* the gas-phase dissociative electron attachment e⁻ + SiMe3(NiPr2) → SiMe2(NiPr2)⁻ + CH3: PBE0-D3(BJ)//ωB97X-D3(BJ) (remark: not checked against measurements) thermochemical threshold energy at 0 K 2.88 eV
* fourth intermediate in the aqueous cleavage of the Si-N bond of SiF3-NH2 (a cluster model of silicon nitride) by OH⁻, 3 further explicit waters, etchant at 1 mol/L, associative path; at this point: adduct: B3LYP-D4/C-PCM Si-N distance (bond to the leaving group) 2.008 Å, Si-O distance (new bond) 1.593 Å, angle between the new bond and the bond to the leaving group 92 degrees
* hydroxyl-covered monoclinic HfO2(-111) with OH densities of 2.3 nm⁻² (terminal) and 2.3 nm⁻² (bridging), C atom (bonded to H, 2 C and Mg; one of 5 alike) of intact adsorbed MgCp2, coverage = 0.76/nm2: r²SCAN+rVV10 (remark: partly dissociated, with a bond stretched by over 18%) bond length C-H 1.08 Å, shortest bond length C-C 1.40 Å, longest bond length C-C 1.44 Å, bond length C-Mg 2.34 Å, height above the adsorbate-free surface's top heavy atom 2.0 Å
* an O vacancy in amorphous In-Zn oxide (In:Zn = 1:5), 150-atom sample no. 2, Fermi level at the conduction band minimum, against ½O2: HSE06 hybrid DFT (remark: a learned potential made the glass; not checked against measurements) formation energy at the most stable site (charge +2) 1.40 eV, formation energy at the most stable site (charge 0) 2.60 eV
* gas-phase reaction Zr(NMe2)4(NH3) → Zr(NMe2)4 + NH3: a collision-limit estimate on r²SCAN-D4//PBE0-D3(BJ) (remark: not checked against measurements; at the collision or kT/h limit) log10 of an upper bound on the high-pressure rate constant in s⁻¹ (200 °C) 13.0
* gas-phase dissociative electron attachment e⁻ + ZnEt(NMe2) → Zn(NMe2)⁻ + C2H5: ωB97M-V//ωB97X-D3(BJ) (remark: not checked against measurements) thermochemical threshold energy at 0 K 1.56 eV
* AlMe2Cl adsorbed on amorphous Si2N2O with 1.7 NH2, 3.4 OH and 3.4 NH per nm², adsorbed without dissociation, 0.85/nm²: rev-vdW-DF2//r²SCAN+rVV10 (remark: not checked against measurements; one small patch, and a learned potential made the glass; counts from the monomer, though the vapour can be largely dimers; the surface is metastable, as it has a lower form) adsorption energy (negative if bound) -1.43 eV
* bare W(110) surface, ordered monolayer of the phosphonic acid C6H6F9O3P (R-PO(OH)2 → RPO3H* + ½ H2, R = 1H,1H,2H,2H-perfluorohexyl), grafting density 2.36 molecules/nm², 1 per simulation cell: BEEF-vdW on rev-vdW-DF2 geometries (remark: this kind of calculation missed its lab check; such changes were mostly too negative) change in work function on coating -1.60 eV
* thermal-mode ALD Mo on Mo(321) (precursor: MoO2Br2, co-reactant: H2), doses: 10 Pa for 2 s then 100 Pa for 10 s, with 5 s purges: a mean-field microkinetic model on rev-vdW-DF2 (worse than guessing on published processes) (remark: this model missed its lab check; every site acts as a step edge in the model; saturation is unsure, as dense layers rebuild the surface; no growth of Mo, with solid MoO2 favoured; that may be false, as this functional puts deposition too far uphill; not yet steady) net Mo growth per cycle (200 °C) 0.0075 atoms/nm²
* Cl substituting for Al at the (101)[010] symmetric tilt grain boundary in θ-CuAl2, 1.08 solute atoms per nm²: RPBE (remark: not checked against measurements; a lower structure of the clean boundary exists) segregation energy from the same sort of site in bulk CuAl2 (negative if bound) (most stable site) -1.04 eV
* Si(CH3)2(OH)–CH3 in aqueous solution, dash indicates the target bond, before onset of attack: ωB97M-V/SMD//B3LYP-D4 Si-C Wiberg bond order (bond to the leaving group) 0.82, intrinsic atomic orbital charge on the central Si 1.61 e, intrinsic atomic orbital charge on the leaving C -0.92 e, HOMO energy -10.185 eV, LUMO energy (may be a diffuse state) 0.965 eV
* zinc-blende GaAs in F-43m, O on As's site next to a vacancy of Ga, charge -1, spin 1/2, about Cs symmetry, nucleus: Ga with 4 As at 2.44 to 2.47 Å, 2.44 Å from the atom with the most spin, mean of 2 alike: PBEsol on HSE06 geometries net spin on the atom (in its Voronoi cell) 0.009 electrons